Simulation summary

compound & symmetry & system & method & remark & surface energy [J/m²] & expt. \\
\hline
CaMg$_4$Au$_2$(310) surface & P4$_2$/mnm, No. 136 & - & DFT (r2SCAN) & - & 0.9 & - \\
CuHg$_2$AlTe$_4$(110) surface & I-4, No. 82 & - & r2SCAN+rVV10 & - & 0.5 & - \\
Ti$_2$NbC$_3$(01-12) surface & P-3m1, No. 164 & - & DFT (r2SCAN) & - & 1.6 & - \\
La$_3$Ir$_2$Cu(102) surface & Pnma, No. 62 & - & DFT (r2SCAN) & - & 0.9 & - \\
Fe$_4$Ni(01-18) surface & R-3m, No. 166 & - & DFT (r2SCAN) & - & 2.5 & - \\
LiBiMgO$_4$(101) surface & Imma, No. 74 & - & DFT (r2SCAN) & - & 0.8 & - \\
Ba$_3$MoO$_6$(001) surface & P2$_1$/c, No. 14 & - & DFT (r2SCAN) & - & 0.6 & - \\
NaTlBi$_4$(111) surface & Cmcm, No. 63 & - & r2SCAN+rVV10 & - & 0.4 & - \\
B-Nb2O5 & C2/c & (100) surface & DFT (r2SCAN) & - & 0.9 & - \\
Lu$_2$Mn$_2$Si$_2$C(001) surface & C2/m, No. 12 & - & DFT (r2SCAN) & - & 1.4 & - \\
Cd4ZnS5 & I-4m2 & (100) surface & r2SCAN+rVV10 & - & 0.6 & - \\
SmNbN$_2$(011) surface & Pnma, No. 62 & - & DFT (r2SCAN) & - & 1.8 & - \\
KBiCu$_2$S$_3$(1-10) surface & P-1, No. 2 & - & r2SCAN+rVV10 & - & 0.5 & - \\
pyrochlore In$_2$Ir$_2$O$_7$(110) surface & - & - & r2SCAN+rVV10 & - & 1.8 & - \\
Ag2HgSiSe3S & Cm & (001) surface & r2SCAN+rVV10 & may be polar & 0.8 & - \\
ZnSe(11-22) surface & P6$_3$mc, No. 186 & - & r2SCAN+rVV10 & - & 0.6 & ZnSe (F-43m): surface energy 0.6 J/m² ((110) face, fracture energy, fracture experiments) \\